Simulation summary

When LiTiRhSi (space group F-43m, cubic) is calculated with LDA (VWN), the conduction-band effective mass is 0.72 m_0. When NaFe2BiO6 (space group R3, rhombohedral) is calculated with SevenNet-0 (machine-learned potential) (remark: doubtful: it relaxed to a cell whose proportions differ from the given one's by over 8%), the K0 is 111 GPa.